Crystal, Space group, Case, Method, Remark, Hf-177 isotropic HFCC [MHz], Axial part (A∥ − A_iso)/2 of the ¹⁷⁷Hf hyperfine tensor [MHz]
monoclinic HfO2, P21/c, "Ba on Hf's site next to a vacancy of O, charge -3, spin 1/2, on the O site with 3 Hf at a mean 2.08 Å, about C1 symmetry, nucleus: Hf with 6 O at 2.02 to 2.32 Å, 3.25 Å from the atom with the most spin", PBEsol on HSE06 geometries, "hardly checked against measurements for such a metal; the orbital term is left out, and may be large; the isotropic part lacks core polarization", 53.1, 4.92
HZO, Pc, "F–F complex (F_O–F_O), polar orthorhombic phase, Hf and Zr in alternate (001) planes, charge -1, spin 1/2, on the O site with 1 Hf and 2 Zr at a mean 2.11 Å and the O site with 1 Hf and 2 Zr at a mean 2.11 Å, about C1 symmetry, nucleus: Hf with 7 O at 2.04 to 2.26 Å, 5.79 Å from the atom with the most spin", DD-PBE0 on HSE06 geometries, hardly checked against measurements for such a metal; this charge is never the stable one; the isotropic part lacks core polarization, 18.7, 0.50
monoclinic zirconium dioxide, P2_1/c, "F–Hf complex (F_O–Hf_Zr), charge 0, spin 1/2, on the O site with 3 Zr at a mean 2.09 Å, about C1 symmetry, nucleus: Hf with 6 O at 2.04 to 2.24 Å and 1 F at 2.12 Å, part of the defect, 4.18 Å from the atom with the most spin", r2SCAN on HSE06 geometries, hardly checked against measurements for such a metal; the isotropic part lacks core polarization, -0.94, -0.07
zircon-type hafnium orthosilicate, -, "Cu-on-Hf substitution (Cu_Hf), charge +1, spin 2, about C1 symmetry, nucleus: Hf with 8 O at 2.07 to 2.28 Å, 3.88 Å from the atom with the most spin", HSE06, "hardly checked against measurements for such a metal; a lower, rearranged state exists; the isotropic part lacks core polarization", -4.63, -0.18
theta-aluminum oxide, -, "Hf–vacancy complex (Hf_Al–v_Al), charge +1, spin 3/2, on the Al site with 4 O at a mean 1.77 Å and the Al site with 4 O at a mean 1.77 Å, about Cs symmetry, nucleus: Hf with 6 O at 1.98 to 2.16 Å, part of the defect, 3.41 Å from the atom with the most spin", r2SCAN on HSE06 geometries, the ground state is unsure; the isotropic part lacks core polarization, -5.91, 0.59